Calculated properties

According to r2SCAN, Ba2Ta5O9 (space group P4/mmm, #123) has an electrons per atom (filled shells, Ba 5p) of 5.9, a band centre from the Fermi level (filled shells, Ba 5p) of -14.29 eV, an electrons per atom (filled shells, Ta 5d) of 3.2, a band centre from the Fermi level (filled shells, Ta 5d) of -4.40 eV, an electrons per atom (filled shells, O 2p) of 5.0 and a band centre from the Fermi level (filled shells, O 2p) of -6.47 eV. At the r2SCAN level, Li2BaPa2O7 (space group I4/mmm, #139) shows an electrons per atom (filled shells, O 2p) of 4.8 and a band centre from the valence band top (filled shells, O 2p) of -1.96 eV. According to r2SCAN, BaMo3Se3 (space group P6_3/m, #176) has an electrons per atom (filled shells, Ba 5p) of 6.0, a band centre from the Fermi level (filled shells, Ba 5p) of -14.85 eV, an electrons per atom (filled shells, Mo 4d) of 5.2, a band centre from the Fermi level (filled shells, Mo 4d) of -3.56 eV, an electrons per atom (filled shells, Se 4p) of 4.8 and a band centre from the Fermi level (filled shells, Se 4p) of -4.81 eV. At the r2SCAN+rVV10 level, K2CaZr(C2O4)4·8H2O (space group I-4, #82) shows an electrons per atom (filled shells, C 2p) of 1.9, a band centre from the valence band top (filled shells, C 2p) of -6.22 eV, an electrons per atom (filled shells, O 2p) of 4.8 and a band centre from the valence band top (filled shells, O 2p) of -3.01 eV. At the r2SCAN+rVV10 level, AgPaSe3 (space group C2/m, #12) shows an electrons per atom (filled shells, Ag 4d) of 9.8, a band centre from the valence band top (filled shells, Ag 4d) of -3.56 eV, an electrons per atom (filled shells, Pa 6d) of 2.8, an electrons per atom (filled shells, Pa 5f) of 1.7, a band centre from the valence band top (filled shells, Pa 5f) of -1.33 eV and an electrons per atom (filled shells, Se 4p) of 4.4. At the r2SCAN level, ordered Cs1.5Rb0.5OsO4 (space group P-3m1, #164) shows an electrons per atom (filled shells, O 2p) of 4.9 and a band centre from the valence band top (filled shells, O 2p) of -4.52 eV. At the r2SCAN level, BaZnGe (space group P-6m2, #187) shows an electrons per atom (filled shells, Ba 5p) of 6.0, a band centre from the Fermi level (filled shells, Ba 5p) of -13.96 eV, an electrons per atom (filled shells, Zn 3d) of 10, a band centre from the Fermi level (filled shells, Zn 3d) of -7.51 eV, an electrons per atom (filled shells, Ge 4s) of 1.7 and a band centre from the Fermi level (filled shells, Ge 4s) of -8.22 eV. According to r2SCAN, CsH2ClF8 (space group P-1, #2) has an electrons per atom (filled shells, Cs 5p) of 6.0, a band centre from the valence band top (filled shells, Cs 5p) of -4.49 eV, an electrons per atom (filled shells, H 1s) of 0.2, a band centre from the valence band top (filled shells, H 1s) of -5.87 eV, an electrons per atom (filled shells, Cl 3p) of 2.5 and a band centre from the valence band top (filled shells, Cl 3p) of -7.84 eV. At the r2SCAN+U level, AlW2MoO8 (space group P2/c, #13) shows an electrons per atom (filled shells, O 2p) of 5.0 and a band centre from the valence band top (filled shells, O 2p) of -4.50 eV. According to r2SCAN+rVV10, K3In4Br8 (space group C2/m, #12) has an electrons per atom (filled shells, K 3p) of 6.0, a band centre from the valence band top (filled shells, K 3p) of -13.98 eV, an electrons per atom (filled shells, In 5s) of 1.8, a band centre from the valence band top (filled shells, In 5s) of -3.46 eV, an electrons per atom (filled shells, In 5p) of 0.9 and an electrons per atom (filled shells, Br 4p) of 5.5. At the r2SCAN level, CaP2O6 (space group C2/c, #15) shows an electrons per atom (filled shells, P 3p) of 1.1, a band centre from the valence band top (filled shells, P 3p) of -5.49 eV, an electrons per atom (filled shells, O 2p) of 5.1 and a band centre from the valence band top (filled shells, O 2p) of -2.64 eV. According to r2SCAN, VMoRuPt (space group Pmmm) has an electrons per atom (filled shells, V 3d) of 3.8, a band centre from the Fermi level (filled shells, V 3d) of -1.83 eV, an electrons per atom (filled shells, Mo 4d) of 5.2, a band centre from the Fermi level (filled shells, Mo 4d) of -2.74 eV, an electrons per atom (filled shells, Ru 4d) of 7.3 and a band centre from the Fermi level (filled shells, Ru 4d) of -2.73 eV. According to r2SCAN+rVV10, BaBiS2F (space group P4/nmm, #129) has an electrons per atom (filled shells, Ba 5p) of 5.9, a band centre from the valence band top (filled shells, Ba 5p) of -10.96 eV, an electrons per atom (filled shells, Bi 6s) of 1.9, a band centre from the valence band top (filled shells, Bi 6s) of -10.09 eV, an electrons per atom (filled shells, Bi 6p) of 2.0 and a band centre from the valence band top (filled shells, Bi 6p) of -3.06 eV. At the r2SCAN level, La2Ir3AgGa4 (space group P-4m2, #115) shows an electrons per atom (filled shells, La 5d) of 2.0, a band centre from the Fermi level (filled shells, La 5d) of -2.85 eV, an electrons per atom (filled shells, La 4f) of 0.2, a band centre from the Fermi level (filled shells, La 4f) of -1.88 eV, an electrons per atom (filled shells, Ir 5d) of 8.1 and a band centre from the Fermi level (filled shells, Ir 5d) of -2.57 eV. According to r2SCAN, La12AgAl3 (space group P4/mmm, #123) has an electrons per atom (filled shells, La 5d) of 2.3, a band centre from the Fermi level (filled shells, La 5d) of -1.04 eV, an electrons per atom (filled shells, La 4f) of 0.1, a band centre from the Fermi level (filled shells, La 4f) of -0.77 eV, an electrons per atom (filled shells, Ag 4d) of 9.8 and a band centre from the Fermi level (filled shells, Ag 4d) of -4.47 eV. According to r2SCAN, Sr2Au3Sn4Ge (space group P-4m2, #115) has an electrons per atom (filled shells, Au 5d) of 9.7, a band centre from the Fermi level (filled shells, Au 5d) of -5.07 eV, an electrons per atom (filled shells, Sn 5s) of 1.6, a band centre from the Fermi level (filled shells, Sn 5s) of -7.47 eV, an electrons per atom (filled shells, Sn 5p) of 3.0 and a band centre from the Fermi level (filled shells, Sn 5p) of -3.18 eV. At the r2SCAN level, CrMnRuSi (space group F-43m, #216) shows an electrons per atom (filled shells, Cr 3d) of 5.2, a band centre from the Fermi level (filled shells, Cr 3d) of -2.45 eV, an electrons per atom (filled shells, Mn 3d) of 5.6, a band centre from the Fermi level (filled shells, Mn 3d) of -2.83 eV, an electrons per atom (filled shells, Ru 4d) of 7.5 and a band centre from the Fermi level (filled shells, Ru 4d) of -2.95 eV. According to r2SCAN+rVV10, Tl2NbO3F (space group I4mm, #107) has an electrons per atom (filled shells, O 2p) of 4.8, a band centre from the valence band top (filled shells, O 2p) of -2.41 eV, an electrons per atom (filled shells, F 2p) of 5.6 and a band centre from the valence band top (filled shells, F 2p) of -3.49 eV. According to r2SCAN, RuAgSn4 (space group I4/mcm, #140) has an electrons per atom (filled shells, Sn 5p) of 2.5 and a band centre from the Fermi level (filled shells, Sn 5p) of -3.49 eV. At the r2SCAN level, Nb2GaC (space group R3m, #160) shows an electrons per atom (filled shells, C 2p) of 3.1 and a band centre from the Fermi level (filled shells, C 2p) of -4.74 eV. At the r2SCAN+U level, YFeF5 (space group C2/c, #15) shows an electrons per atom (filled shells, Y 4d) of 0.9, a band centre from the valence band top (filled shells, Y 4d) of -5.77 eV, an electrons per atom (filled shells, Fe 3d) of 6.1, a band centre from the valence band top (filled shells, Fe 3d) of -3.18 eV, an electrons per atom (filled shells, F 2p) of 5.6 and a band centre from the valence band top (filled shells, F 2p) of -5.18 eV. According to r2SCAN+rVV10, BaHfSe3 (space group C2/c, #15) has an electrons per atom (filled shells, Ba 5p) of 6.0, a band centre from the valence band top (filled shells, Ba 5p) of -13.25 eV, an electrons per atom (filled shells, Hf 5d) of 2.7, an electrons per atom (filled shells, Se 4p) of 4.8 and a band centre from the valence band top (filled shells, Se 4p) of -2.37 eV. At the r2SCAN level, ordered RhSn0.75Ge0.25 (space group Pm, #6) shows an electrons per atom (filled shells, Rh 4d) of 8.5, a band centre from the Fermi level (filled shells, Rh 4d) of -2.47 eV, an electrons per atom (filled shells, Sn 5s) of 1.4, a band centre from the Fermi level (filled shells, Sn 5s) of -7.68 eV, an electrons per atom (filled shells, Sn 5p) of 2.4 and a band centre from the Fermi level (filled shells, Sn 5p) of -3.36 eV. According to r2SCAN, Mg3ZrRh2 (space group Amm2, #38) has an electrons per atom (filled shells, Zr 4d) of 3.3, a band centre from the Fermi level (filled shells, Zr 4d) of -2.53 eV, an electrons per atom (filled shells, Rh 4d) of 8.6 and a band centre from the Fermi level (filled shells, Rh 4d) of -2.90 eV.